{"formula": "(0 0 1) Hf2Mo2C3 surface", "sg": "C2/m", "case": "15.6 Å film", "xc": "PBEsol+DMFT", "max. long-lived d moment (PM state) [μ_B]": 0.244, "highest instantaneous on-site magnetic moment of the d electrons [μ_B]": 1.762, "quasiparticle mass enhancement 1/Z": 1.102}
{"formula": "VMoO5", "sg": "P4/n", "xc": "PBEsol+DMFT", "max. long-lived d moment (PM state) [μ_B]": 0.830, "highest instantaneous on-site magnetic moment of the d electrons [μ_B]": 1.592}
{"formula": "LaScNiS3", "sg": "P2_1/m", "case": "Se substituting for S (Se_S) (4-fold site), 1 in 12", "xc": "PBEsol+DMFT", "max. long-lived d moment (PM state) [μ_B]": 0.147, "highest instantaneous on-site magnetic moment of the d electrons [μ_B]": 0.983}
{"formula": "WRu3", "sg": "I4/mmm", "xc": "PBEsol+DMFT", "max. long-lived d moment (PM state) [μ_B]": 0.112, "highest instantaneous on-site magnetic moment of the d electrons [μ_B]": 1.558, "quasiparticle mass enhancement 1/Z": 1.157}
{"formula": "HfS3", "sg": "P2_1/m", "case": "Ru substituting for S (Ru_S) (site 2 of 3), 16.7% Ru", "xc": "PBEsol+DMFT", "remark": "doubtful: the cells may differ in a second way, such as a distortion that only some of them made, so their differences needn't come from the stated change", "max. long-lived d moment (PM state) [μ_B]": 0.822, "highest instantaneous on-site magnetic moment of the d electrons [μ_B]": 1.624}
{"formula": "VTe4", "case": "Sn substituting for vanadium (Sn_V) in a sheet, 1 in 4", "xc": "PBEsol+DMFT", "max. long-lived d moment (PM state) [μ_B]": 1.890, "highest instantaneous on-site magnetic moment of the d electrons [μ_B]": 2.507}
{"formula": "Y2TaNbSi2", "sg": "P-4m2", "case": "neutral vacant Y site (Va_Y), 24-atom cell", "xc": "PBEsol+DMFT", "max. long-lived d moment (PM state) [μ_B]": 0.095, "highest instantaneous on-site magnetic moment of the d electrons [μ_B]": 1.711}
{"formula": "CaCrP2O7", "sg": "P-1", "case": "neutral vacant Ca site (Va_Ca), 44-atom cell", "xc": "PBEsol+DMFT", "remark": "not the ground state", "max. long-lived d moment (PM state) [μ_B]": 3.926, "highest instantaneous on-site magnetic moment of the d electrons [μ_B]": 3.974}
{"formula": "PdNb2S6", "sg": "C2/m", "xc": "PBEsol+DMFT", "max. long-lived d moment (PM state) [μ_B]": 0.000, "highest instantaneous on-site magnetic moment of the d electrons [μ_B]": 1.645}
{"formula": "BaMn2Bi2", "sg": "I4/mmm", "case": "Sb substituting for Bi (Sb_Bi), 1 in 10", "xc": "PBEsol+DMFT", "remark": "not the ground state", "max. long-lived d moment (PM state) [μ_B]": 3.943, "highest instantaneous on-site magnetic moment of the d electrons [μ_B]": 4.017}
{"formula": "Ca3RhIn3Ge2", "sg": "P-62m", "xc": "PBEsol+DMFT", "max. long-lived d moment (PM state) [μ_B]": 0.049, "highest instantaneous on-site magnetic moment of the d electrons [μ_B]": 1.091, "quasiparticle mass enhancement 1/Z": 1.017}
{"formula": "LaCoB2", "sg": "Cc", "xc": "PBEsol+DMFT", "max. long-lived d moment (PM state) [μ_B]": 0.177, "highest instantaneous on-site magnetic moment of the d electrons [μ_B]": 1.475, "quasiparticle mass enhancement 1/Z": 1.260}